Relaxed structures from a DFT study of interstitial Cu at the threading edge (a-type) dislocation in ZnO (P63mc)

They can include metastable forms and reference structures, such as a clean host or a free molecule. Learned potentials proposed many of the starting structures, and made any amorphous part.

The defect in the perfect supercell (CuO336Zn336, charge +3), relaxed in r2SCAN:
673
Lattice="17.7938 -19.6126 0 21.0291 19.6126 0 0 0 10.4225" pbc="T T T"
Zn 16.145 -14.91 0.041
Zn 19.424 -14.898 0.043
Zn 22.683 -14.893 0.005
Zn 14.546 -12.123 0.003
Zn 17.789 -12.12 0.004
Zn 37.175 -0.967 0.043
Zn 33.952 -0.94 0.006
Zn 32.332 1.87 0.004
Zn 35.545 1.879 0.041
Zn 33.954 4.679 0.01
Zn 21.006 15.82 0.006
Zn 1.927 0.755 1.594
O 1.646 -1.106 1.811
O 3.397 1.929 1.811
O 17.785 -17.739 1.933
O 16.159 -14.931 2.018
O 19.413 -14.942 2.018
O 22.65 -14.931 1.979
O 11.317 -12.138 1.973
O 14.549 -12.132 1.98
O 17.792 -12.138 1.983
O 21.03 -12.133 1.97
O 24.27 -12.132 1.964
O 9.703 -9.34 1.964
O 12.937 -9.334 1.968
O 16.175 -9.335 1.971
O 19.411 -9.334 1.969
O 22.648 -9.333 1.965
O 25.885 -9.333 1.962
O 8.09 -6.542 1.959
O 11.323 -6.537 1.961
O 14.559 -6.535 1.964
O 17.794 -6.533 1.965
O 21.03 -6.533 1.964
O 24.266 -6.533 1.963
O 27.501 -6.534 1.963
O 30.734 -6.538 1.964
O 6.476 -3.742 1.955
O 9.71 -3.738 1.957
O 12.944 -3.735 1.96
O 16.178 -3.733 1.962
O 19.413 -3.733 1.963
O 22.647 -3.733 1.964
O 25.882 -3.734 1.964
O 29.116 -3.735 1.966
O 32.35 -3.737 1.97
O 4.848 -0.932 1.974
O 8.096 -0.936 1.955
O 11.33 -0.934 1.958
O 14.563 -0.933 1.96
O 17.796 -0.933 1.962
O 21.03 -0.933 1.963
O 24.264 -0.934 1.965
O 27.498 -0.934 1.967
O 30.732 -0.934 1.973
O 33.968 -0.934 1.984
O 37.207 -0.936 2.019
O 6.514 1.874 1.966
O 9.728 1.873 1.957
O 12.952 1.87 1.958
O 16.181 1.869 1.96
O 19.413 1.867 1.962
O 22.645 1.867 1.963
O 25.878 1.867 1.966
O 29.11 1.868 1.97
O 32.34 1.871 1.982
O 35.57 1.877 2.019
O 8.097 4.678 1.956
O 11.329 4.673 1.958
O 14.561 4.67 1.959
O 17.794 4.668 1.96
O 21.028 4.666 1.961
O 24.261 4.666 1.963
O 27.494 4.668 1.966
O 30.727 4.67 1.974
O 33.959 4.676 1.988
O 9.71 7.476 1.96
O 12.943 7.472 1.959
O 16.175 7.468 1.96
O 19.41 7.466 1.96
O 22.644 7.465 1.96
O 25.879 7.466 1.962
O 29.114 7.467 1.966
O 11.325 10.275 1.961
O 14.558 10.271 1.961
O 17.791 10.266 1.961
O 21.026 10.264 1.959
O 24.262 10.263 1.959
O 27.5 10.261 1.96
O 16.174 13.071 1.964
O 19.407 13.064 1.963
O 22.644 13.061 1.955
O 25.887 13.052 1.957
O 24.281 15.835 1.966
O 17.789 15.871 1.97
O 21.021 15.867 1.979
Zn 14.532 -15.861 2.64
Zn 21.041 -15.883 2.61
Zn 17.776 -15.813 2.64
Zn 12.931 -13.065 2.609
Zn 22.653 -13.056 2.596
Zn 16.165 -13.043 2.619
Zn 19.418 -13.048 2.614
Zn 11.321 -10.269 2.596
Zn 14.554 -10.259 2.6
Zn 17.794 -10.261 2.601
Zn 21.032 -10.26 2.596
Zn 24.268 -10.263 2.591
Zn 27.501 -10.269 2.588
Zn 9.709 -7.473 2.588
Zn 12.941 -7.466 2.592
Zn 16.177 -7.465 2.594
Zn 19.412 -7.464 2.593
Zn 22.648 -7.465 2.591
Zn 25.883 -7.466 2.59
Zn 29.116 -7.471 2.59
Zn 4.878 -4.702 2.588
Zn 8.098 -4.676 2.584
Zn 11.329 -4.67 2.587
Zn 14.562 -4.667 2.589
Zn 17.796 -4.666 2.591
Zn 21.03 -4.666 2.591
Zn 24.264 -4.667 2.591
Zn 27.498 -4.669 2.592
Zn 30.731 -4.673 2.594
Zn 3.263 -1.925 2.602
Zn 6.488 -1.878 2.578
Zn 9.716 -1.872 2.584
Zn 12.947 -1.868 2.586
Zn 16.179 -1.867 2.588
Zn 19.413 -1.867 2.59
Zn 22.646 -1.867 2.591
Zn 25.88 -1.868 2.593
Zn 29.112 -1.87 2.596
Zn 32.343 -1.873 2.603
Zn 35.57 -1.888 2.615
Zn 4.914 0.937 2.602
Zn 8.127 0.928 2.588
Zn 11.341 0.932 2.586
Zn 14.566 0.933 2.587
Zn 17.797 0.934 2.589
Zn 21.029 0.933 2.59
Zn 24.261 0.933 2.592
Zn 27.492 0.932 2.595
Zn 30.72 0.932 2.602
Zn 33.938 0.927 2.619
Zn 37.142 0.917 2.64
Zn 6.485 3.747 2.584
Zn 9.713 3.74 2.585
Zn 12.944 3.737 2.586
Zn 16.177 3.735 2.587
Zn 19.41 3.734 2.589
Zn 22.644 3.734 2.59
Zn 25.877 3.734 2.593
Zn 29.109 3.735 2.598
Zn 32.339 3.739 2.61
Zn 8.094 6.545 2.588
Zn 11.325 6.54 2.586
Zn 14.558 6.536 2.587
Zn 17.792 6.535 2.588
Zn 21.027 6.534 2.588
Zn 24.261 6.534 2.589
Zn 27.496 6.535 2.592
Zn 30.73 6.538 2.599
Zn 12.94 9.339 2.588
Zn 16.173 9.334 2.588
Zn 19.409 9.333 2.587
Zn 22.644 9.332 2.587
Zn 25.88 9.333 2.588
Zn 29.119 9.334 2.591
Zn 14.555 12.137 2.59
Zn 17.788 12.131 2.59
Zn 21.026 12.129 2.588
Zn 24.264 12.129 2.585
Zn 27.509 12.126 2.587
Zn 16.168 14.934 2.596
Zn 19.4 14.926 2.596
Zn 22.645 14.922 2.584
Zn 21.041 17.736 2.61
Cu 18.63 -18.227 3.487
O 14.538 -15.865 4.615
O 17.751 -15.875 4.647
O 21.024 -15.886 4.591
O 12.934 -13.067 4.587
O 16.167 -13.05 4.595
O 19.407 -13.071 4.59
O 22.645 -13.062 4.572
O 11.322 -10.269 4.574
O 14.555 -10.26 4.578
O 17.794 -10.265 4.579
O 21.028 -10.266 4.574
O 24.265 -10.265 4.568
O 27.499 -10.27 4.566
O 9.708 -7.471 4.566
O 12.942 -7.465 4.569
O 16.177 -7.465 4.571
O 19.412 -7.464 4.571
O 22.647 -7.465 4.569
O 25.882 -7.466 4.568
O 29.115 -7.471 4.568
O 4.862 -4.678 4.564
O 8.093 -4.672 4.562
O 11.327 -4.668 4.564
O 14.561 -4.666 4.567
O 17.796 -4.665 4.569
O 21.03 -4.665 4.569
O 24.264 -4.666 4.569
O 27.498 -4.668 4.57
O 30.731 -4.671 4.572
O 3.216 -1.867 4.578
O 6.474 -1.87 4.555
O 9.711 -1.869 4.562
O 12.945 -1.867 4.564
O 16.179 -1.866 4.566
O 19.412 -1.865 4.568
O 22.646 -1.866 4.569
O 25.88 -1.867 4.571
O 29.113 -1.869 4.574
O 32.347 -1.87 4.581
O 35.583 -1.866 4.591
O 4.841 0.949 4.578
O 8.099 0.93 4.564
O 11.331 0.933 4.563
O 14.563 0.934 4.565
O 17.796 0.935 4.567
O 21.028 0.934 4.568
O 24.261 0.934 4.57
O 27.492 0.933 4.573
O 30.721 0.931 4.58
O 33.945 0.93 4.596
O 37.183 0.969 4.647
O 6.473 3.742 4.562
O 9.707 3.738 4.563
O 12.942 3.736 4.564
O 16.176 3.736 4.566
O 19.41 3.735 4.567
O 22.644 3.734 4.568
O 25.878 3.734 4.571
O 29.11 3.735 4.576
O 32.342 3.737 4.588
O 8.088 6.542 4.566
O 11.323 6.539 4.564
O 14.557 6.537 4.565
O 17.792 6.535 4.566
O 21.027 6.535 4.566
O 24.262 6.535 4.567
O 27.496 6.536 4.571
O 30.731 6.538 4.577
O 12.939 9.339 4.566
O 16.172 9.336 4.566
O 19.408 9.335 4.565
O 22.644 9.335 4.565
O 25.881 9.335 4.566
O 29.118 9.336 4.569
O 14.555 12.139 4.568
O 17.788 12.135 4.568
O 21.026 12.136 4.566
O 24.263 12.137 4.564
O 27.504 12.134 4.564
O 16.172 14.941 4.574
O 19.4 14.937 4.572
O 22.644 14.935 4.562
O 21.035 17.752 4.591
O 1.562 0.966 5.077
Zn 16.13 -14.894 5.24
Zn 19.403 -14.933 5.209
Zn 22.659 -14.926 5.184
Zn 11.312 -12.132 5.206
Zn 14.541 -12.118 5.215
Zn 17.793 -12.124 5.218
Zn 21.03 -12.128 5.207
Zn 24.27 -12.13 5.195
Zn 9.702 -9.337 5.197
Zn 12.935 -9.329 5.201
Zn 16.175 -9.329 5.203
Zn 19.412 -9.328 5.202
Zn 22.648 -9.331 5.197
Zn 25.884 -9.333 5.194
Zn 8.089 -6.54 5.191
Zn 11.323 -6.534 5.194
Zn 14.559 -6.532 5.196
Zn 17.795 -6.531 5.198
Zn 21.03 -6.531 5.197
Zn 24.265 -6.533 5.196
Zn 27.5 -6.535 5.196
Zn 30.733 -6.539 5.197
Zn 6.478 -3.74 5.19
Zn 9.71 -3.737 5.19
Zn 12.944 -3.734 5.192
Zn 16.178 -3.732 5.195
Zn 19.412 -3.732 5.196
Zn 22.647 -3.733 5.196
Zn 25.881 -3.734 5.197
Zn 29.114 -3.737 5.199
Zn 32.346 -3.741 5.202
Zn 4.861 -0.939 5.168
Zn 8.096 -0.939 5.19
Zn 11.329 -0.934 5.19
Zn 14.562 -0.932 5.192
Zn 17.795 -0.932 5.194
Zn 21.029 -0.932 5.196
Zn 24.263 -0.933 5.197
Zn 27.496 -0.934 5.2
Zn 30.727 -0.936 5.205
Zn 33.957 -0.941 5.219
Zn 37.195 -0.932 5.21
Zn 6.494 1.877 5.181
Zn 9.718 1.871 5.189
Zn 12.947 1.87 5.191
Zn 16.179 1.869 5.193
Zn 19.412 1.869 5.195
Zn 22.644 1.868 5.196
Zn 25.876 1.868 5.199
Zn 29.105 1.869 5.204
Zn 32.325 1.872 5.217
Zn 35.524 1.884 5.24
Zn 8.095 4.677 5.194
Zn 11.326 4.673 5.191
Zn 14.559 4.67 5.192
Zn 17.793 4.669 5.193
Zn 21.027 4.669 5.194
Zn 24.26 4.669 5.196
Zn 27.492 4.67 5.2
Zn 30.721 4.674 5.208
Zn 33.941 4.687 5.227
Zn 9.708 7.476 5.192
Zn 12.941 7.472 5.192
Zn 16.175 7.469 5.193
Zn 19.409 7.468 5.193
Zn 22.644 7.468 5.193
Zn 25.878 7.469 5.195
Zn 29.111 7.471 5.199
Zn 11.324 10.275 5.194
Zn 14.557 10.271 5.194
Zn 17.791 10.267 5.193
Zn 21.026 10.267 5.192
Zn 24.262 10.267 5.191
Zn 27.498 10.267 5.194
Zn 16.172 13.07 5.196
Zn 19.406 13.063 5.194
Zn 22.645 13.064 5.194
Zn 25.885 13.062 5.19
Zn 17.786 15.87 5.207
Zn 21.022 15.856 5.184
Zn 24.269 15.851 5.181
Zn 1.617 -0.988 5.296
Zn 3.281 1.895 5.296
Zn 17.588 -17.625 5.56
O 4.876 -0.948 7.144
O 16.16 -14.928 7.219
O 19.396 -14.924 7.19
O 22.666 -14.922 7.162
O 11.317 -12.138 7.184
O 14.547 -12.13 7.193
O 17.787 -12.132 7.196
O 21.031 -12.132 7.185
O 24.273 -12.128 7.172
O 9.703 -9.341 7.175
O 12.936 -9.334 7.179
O 16.173 -9.333 7.181
O 19.411 -9.333 7.18
O 22.649 -9.332 7.175
O 25.886 -9.332 7.172
O 8.09 -6.543 7.169
O 11.323 -6.536 7.172
O 14.558 -6.534 7.175
O 17.794 -6.533 7.176
O 21.03 -6.533 7.175
O 24.266 -6.533 7.174
O 27.501 -6.534 7.174
O 30.734 -6.538 7.175
O 6.476 -3.745 7.168
O 9.709 -3.737 7.168
O 12.944 -3.734 7.171
O 16.178 -3.733 7.173
O 19.413 -3.733 7.174
O 22.647 -3.733 7.175
O 25.882 -3.734 7.176
O 29.116 -3.735 7.177
O 32.349 -3.737 7.181
O 8.098 -0.934 7.168
O 11.331 -0.933 7.168
O 14.563 -0.933 7.17
O 17.796 -0.933 7.173
O 21.03 -0.933 7.174
O 24.263 -0.933 7.176
O 27.497 -0.934 7.178
O 30.729 -0.934 7.184
O 33.961 -0.932 7.197
O 37.182 -0.931 7.19
O 6.503 1.88 7.157
O 9.723 1.873 7.166
O 12.95 1.87 7.169
O 16.181 1.868 7.171
O 19.413 1.867 7.173
O 22.645 1.867 7.175
O 25.878 1.867 7.177
O 29.109 1.868 7.182
O 32.338 1.872 7.194
O 35.567 1.875 7.22
O 8.095 4.676 7.173
O 11.329 4.673 7.169
O 14.561 4.669 7.17
O 17.794 4.667 7.171
O 21.028 4.666 7.173
O 24.261 4.666 7.174
O 27.494 4.668 7.178
O 30.727 4.67 7.185
O 33.96 4.675 7.204
O 9.71 7.476 7.17
O 12.943 7.472 7.17
O 16.175 7.467 7.171
O 19.41 7.466 7.171
O 22.644 7.465 7.171
O 25.879 7.466 7.173
O 29.113 7.468 7.177
O 11.325 10.275 7.172
O 14.557 10.271 7.172
O 17.791 10.264 7.171
O 21.027 10.264 7.17
O 24.262 10.263 7.169
O 27.499 10.263 7.171
O 16.173 13.07 7.174
O 19.406 13.059 7.172
O 22.645 13.063 7.172
O 25.886 13.056 7.167
O 21.022 15.848 7.162
O 24.27 15.842 7.157
O 17.789 15.871 7.185
O 1.62 -0.971 7.301
O 3.268 1.885 7.301
O 17.756 -17.722 7.471
Zn 14.539 -15.865 7.846
Zn 21.04 -15.807 7.784
Zn 12.931 -13.065 7.821
Zn 22.659 -13.053 7.804
Zn 16.162 -13.045 7.831
Zn 19.413 -13.044 7.822
Zn 11.321 -10.269 7.807
Zn 14.554 -10.258 7.812
Zn 17.792 -10.257 7.813
Zn 21.032 -10.258 7.806
Zn 24.269 -10.26 7.801
Zn 27.501 -10.269 7.799
Zn 9.709 -7.473 7.8
Zn 12.941 -7.465 7.803
Zn 16.177 -7.463 7.805
Zn 19.412 -7.463 7.804
Zn 22.648 -7.464 7.802
Zn 25.883 -7.466 7.801
Zn 29.116 -7.471 7.801
Zn 4.868 -4.695 7.792
Zn 8.098 -4.678 7.795
Zn 11.328 -4.67 7.798
Zn 14.561 -4.667 7.8
Zn 17.795 -4.666 7.802
Zn 21.03 -4.666 7.802
Zn 24.264 -4.667 7.802
Zn 27.498 -4.669 7.803
Zn 30.73 -4.673 7.805
Zn 3.296 -1.918 7.771
Zn 6.495 -1.883 7.797
Zn 9.718 -1.871 7.795
Zn 12.947 -1.868 7.797
Zn 16.179 -1.867 7.8
Zn 19.413 -1.866 7.801
Zn 22.646 -1.867 7.802
Zn 25.879 -1.868 7.804
Zn 29.111 -1.87 7.807
Zn 32.339 -1.874 7.814
Zn 35.563 -1.885 7.823
Zn 1.645 0.918 7.825
Zn 4.925 0.906 7.771
Zn 8.116 0.933 7.792
Zn 11.337 0.933 7.795
Zn 14.565 0.934 7.798
Zn 17.796 0.934 7.8
Zn 21.029 0.933 7.801
Zn 24.261 0.933 7.803
Zn 27.492 0.932 7.807
Zn 30.719 0.931 7.814
Zn 33.938 0.931 7.832
Zn 6.481 3.744 7.8
Zn 9.714 3.74 7.795
Zn 12.944 3.737 7.797
Zn 16.177 3.735 7.798
Zn 19.41 3.734 7.8
Zn 22.644 3.734 7.801
Zn 25.877 3.734 7.804
Zn 29.109 3.735 7.809
Zn 32.338 3.739 7.822
Zn 8.094 6.546 7.798
Zn 11.326 6.54 7.797
Zn 14.558 6.536 7.798
Zn 17.792 6.535 7.798
Zn 21.027 6.534 7.799
Zn 24.262 6.534 7.8
Zn 27.496 6.535 7.803
Zn 30.729 6.539 7.81
Zn 12.94 9.338 7.799
Zn 16.172 9.334 7.798
Zn 19.409 9.332 7.798
Zn 22.645 9.332 7.798
Zn 25.881 9.333 7.799
Zn 29.118 9.335 7.802
Zn 14.554 12.136 7.801
Zn 17.786 12.129 7.8
Zn 21.026 12.129 7.798
Zn 24.265 12.129 7.796
Zn 27.506 12.129 7.796
Zn 16.167 14.932 7.806
Zn 19.4 14.919 7.803
Zn 22.645 14.926 7.8
Zn 20.976 17.699 7.784
Zn 17.786 -15.775 7.9
Zn 37.114 0.89 7.901
O 3.315 -1.93 9.748
O 4.946 0.896 9.748
O 14.556 -15.875 9.824
O 21.038 -15.78 9.762
O 12.938 -13.072 9.799
O 16.171 -13.062 9.809
O 19.41 -13.054 9.801
O 22.656 -13.045 9.782
O 11.324 -10.273 9.785
O 14.557 -10.264 9.79
O 17.793 -10.261 9.791
O 21.03 -10.257 9.784
O 24.268 -10.257 9.779
O 27.5 -10.269 9.777
O 9.712 -7.476 9.777
O 12.944 -7.468 9.78
O 16.177 -7.464 9.783
O 19.412 -7.462 9.782
O 22.648 -7.462 9.78
O 25.883 -7.463 9.779
O 29.115 -7.47 9.779
O 4.876 -4.7 9.77
O 8.102 -4.68 9.773
O 11.331 -4.671 9.775
O 14.563 -4.667 9.778
O 17.796 -4.664 9.78
O 21.03 -4.664 9.78
O 24.264 -4.664 9.78
O 27.498 -4.667 9.781
O 30.729 -4.671 9.783
O 6.496 -1.883 9.775
O 9.722 -1.874 9.772
O 12.95 -1.868 9.775
O 16.181 -1.866 9.777
O 19.413 -1.865 9.779
O 22.646 -1.865 9.78
O 25.88 -1.866 9.782
O 29.112 -1.868 9.785
O 32.343 -1.871 9.792
O 35.57 -1.877 9.801
O 8.124 0.928 9.77
O 11.341 0.932 9.773
O 14.567 0.934 9.775
O 17.797 0.935 9.778
O 21.029 0.934 9.78
O 24.262 0.934 9.781
O 27.494 0.933 9.785
O 30.725 0.932 9.792
O 33.957 0.933 9.81
O 6.47 3.738 9.781
O 9.711 3.739 9.774
O 12.944 3.737 9.775
O 16.177 3.736 9.777
O 19.411 3.735 9.778
O 22.645 3.734 9.78
O 25.879 3.734 9.782
O 29.113 3.735 9.787
O 32.348 3.736 9.8
O 8.091 6.544 9.777
O 11.324 6.54 9.775
O 14.557 6.536 9.776
O 17.792 6.535 9.777
O 21.027 6.534 9.777
O 24.262 6.534 9.778
O 27.498 6.534 9.782
O 30.734 6.536 9.788
O 12.938 9.339 9.777
O 16.171 9.333 9.777
O 19.408 9.334 9.777
O 22.645 9.333 9.776
O 25.881 9.333 9.777
O 29.121 9.332 9.78
O 14.553 12.137 9.779
O 17.783 12.128 9.778
O 21.025 12.133 9.776
O 24.265 12.132 9.774
O 27.511 12.126 9.774
O 16.165 14.935 9.784
O 19.392 14.918 9.782
O 22.645 14.94 9.781
O 20.95 17.688 9.762
O 17.794 -15.833 9.869
O 1.673 0.901 9.936
O 37.168 0.911 9.869
Zn 1.617 -1.16 10.205
Zn 3.429 1.982 10.205
Zn 17.748 -17.718 10.302
Zn 11.316 -12.136 10.418
Zn 21.036 -12.118 10.414
Zn 24.28 -12.118 10.409
Zn 9.704 -9.341 10.408
Zn 12.936 -9.332 10.412
Zn 16.174 -9.327 10.416
Zn 19.412 -9.326 10.413
Zn 22.651 -9.327 10.409
Zn 25.888 -9.329 10.407
Zn 8.093 -6.546 10.403
Zn 11.325 -6.537 10.405
Zn 14.559 -6.532 10.408
Zn 17.794 -6.53 10.409
Zn 21.03 -6.53 10.408
Zn 24.266 -6.531 10.407
Zn 27.501 -6.533 10.408
Zn 30.732 -6.539 10.408
Zn 6.486 -3.754 10.398
Zn 9.715 -3.74 10.401
Zn 12.946 -3.735 10.404
Zn 16.178 -3.732 10.406
Zn 19.413 -3.732 10.407
Zn 22.647 -3.732 10.408
Zn 25.881 -3.733 10.409
Zn 29.114 -3.736 10.411
Zn 32.344 -3.741 10.414
Zn 4.89 -0.956 10.418
Zn 8.111 -0.939 10.398
Zn 11.335 -0.934 10.402
Zn 14.564 -0.932 10.404
Zn 17.796 -0.932 10.406
Zn 21.029 -0.932 10.407
Zn 24.263 -0.933 10.409
Zn 27.495 -0.934 10.412
Zn 30.725 -0.936 10.418
Zn 6.535 1.874 10.415
Zn 9.735 1.873 10.402
Zn 12.954 1.871 10.403
Zn 16.182 1.869 10.405
Zn 19.413 1.869 10.406
Zn 22.645 1.868 10.408
Zn 25.877 1.868 10.41
Zn 29.107 1.869 10.415
Zn 8.1 4.678 10.4
Zn 11.329 4.674 10.403
Zn 14.561 4.67 10.403
Zn 17.794 4.669 10.405
Zn 21.028 4.668 10.406
Zn 24.261 4.668 10.408
Zn 27.494 4.669 10.411
Zn 30.725 4.671 10.419
Zn 9.711 7.477 10.404
Zn 12.942 7.472 10.404
Zn 16.175 7.467 10.404
Zn 19.41 7.467 10.404
Zn 22.644 7.467 10.405
Zn 25.879 7.467 10.407
Zn 29.113 7.468 10.411
Zn 11.324 10.275 10.405
Zn 14.556 10.27 10.405
Zn 17.789 10.261 10.405
Zn 21.027 10.264 10.404
Zn 24.262 10.264 10.404
Zn 27.501 10.26 10.405
Zn 19.401 13.049 10.408
Zn 25.892 13.046 10.402
Zn 16.17 13.066 10.409
Zn 22.646 13.059 10.4
Zn 24.292 15.817 10.415
Zn 17.78 15.859 10.414
